Computed values

| compound | space group | system | method | D(E) averaged from about 0.4 eV below to about 0.4 eV above E_F [states/eV per atom] |
|---|---|---|---|---|
| Ge2Si3C2 | R3m | at 4.5 GPa | LDA | 0.154 |